At the HISS level, tetragonal CsF2 (I4/mmm, #139) ([110], [001] shear strain component = +5.4%) shows a calculated band gap of 0.0 eV. At the HSE level, Pd3Al2GaO6 (C2/m) shows a calculated band gap of 0.0 eV. According to PBEsol+DMFT, WC-type RuB (under biaxial strain of -2% in the (10-10) plane) has a calculated band gap of 0.0 eV. At the DD-r²SCANH level, trigonal In2AlN3 (P-3m1, #164) (at p = 6 GPa) shows a calculated band gap of 2.7 eV. At the HSE level, hexagonal CaCN2 (P63/mmc, #194) shows a calculated band gap of 4.8 eV. At the GGA-PBEsol level, orthorhombic InGa2As3 (C222, #21) (at the lattice parameters of InGa2P3) shows a calculated band gap of 0.7 eV. At the r²SCAN+SOC level, Ti2NbMo5 (C2/m) shows a calculated band gap of 0.0 eV. According to LDA, tetragonal AlBP2 (P-4m2, #115) (+1% (001) biaxial strain, out-of-plane dimension fixed) has a calculated band gap of 0.7 eV. At the HSE level, cubic MgYPd2 (Fm-3m, #225) shows a calculated band gap of 0.0 eV. According to r²SCAN, tetragonal Ta4N3 (I4/mmm, #139) (uniaxially strained by +1.6% along [001]) has a calculated band gap of 0.0 eV. According to mBEEF, orthorhombic Y2NiP (Amm2, #38) has a calculated band gap of 0.0 eV. According to vdW-DF-cx, tetragonal VTaAl6 (P4/mmm, #123) has a calculated band gap of 0.0 eV. According to AM05, NiB (Cmcm) (+6.75% shear strain between [100] and [010]) has a calculated band gap of 0.0 eV. As measured, unstrained NiB (Cmcm) has a band gap of 0 eV (metallic, no gap). According to sX-LDA, In3Al2NSb4 (R3m) has a calculated band gap of 0.0 eV. According to LDA, monoclinic Rb2PbCd2Se4 (C2/m, #12) has a calculated band gap of 1.1 eV. According to DD-r²SCANH, trigonal NaCaInF6 (P3, #143) has a calculated band gap of 10.0 eV. According to HSE, rhombohedral ordered In0.5Al2.5N2P (R3, #146) has a calculated band gap of 2.2 eV. At the HSE level, trigonal ordered Hf0.5Zr0.25Ti0.25N (P3m1, #156) shows a calculated band gap of 0.0 eV. At the r²SCAN level, trigonal Sc2Ir3Zn (P-3m1, #164) shows a calculated band gap of 0.0 eV. According to HISS, orthorhombic Sc2Ni3Rh3B4 (Cmmm, #65) has a calculated band gap of 0.0 eV. At the WC level, monoclinic NbAg2Au2 (Cm, #8) shows a calculated band gap of 0.0 eV. At the M08-HX level, Sr2LiO2Br (R-3m) shows a calculated band gap of 6.4 eV. At the BEEF-vdW level, cubic Mg2ScNbO6 (Fm-3m, #225) shows a calculated band gap of 1.0 eV. According to GGA-PBEsol, NiCu2In4 (R-3m) has a calculated band gap of 0.0 eV.